Calculated properties

| Compound | Case | Functional | Remark | Result |
|---|---|---|---|---|
| bare TiO2 rutile (110) surface | C atom (in C2H3O2; bonded to 3 H and C) of reacted acetic acid (split into C2H3O2 (on Ti) and H (on O)), areal coverage of 0.87 per square nanometer | r2SCAN ΔSCF on r2SCAN+rVV10 geometries | other products may be lower | EB(C 1s) (adsorbate-free surface E_vac = 0, calibrated to one experimental line) 291.23 eV |
| a-In-Zn-O (cation ratio In:Zn = 1:2) | O atom (bonded to 4 Zn at 1.97 to 2.03 Å), melt-quench model no. 4, without defects | r2SCAN with semicore states | such values missed their lab check; a learned potential made the glass | nuclear quadrupole coupling constant C_Q of ¹⁷O -2.28 MHz |
| corundum (Al2O3) | Ir in an interstitial position, charge +2, spin 1/2, about Ci symmetry, nucleus: Al with 6 O at 1.81 to 1.99 Å, 3.75 Å from the atom with the most spin, mean of 2 alike | DD-PBE0 on HSE06 geometries | the isotropic part lacks core polarization | a_iso(²⁷Al) 7.69 MHz; ²⁷Al anisotropic hyperfine constant b (A∥ = a + 2b) 1.25 MHz |
| the gas-phase protolysis In(CH3)3 + CH3CH2OH → In(CH3CH2O)(CH3)2 + CH4 | - | CCSD(T)//ωB97X-D3(BJ) | the same calculation in ωB97M-V missed its lab check on activation energies; its basis overbinds saddles with such heavy atoms, so the barrier is probably too low | H(TS) − H(separated reactants) at 298 K on the singlet (S = 0) surface 23.8 kJ mol⁻¹ |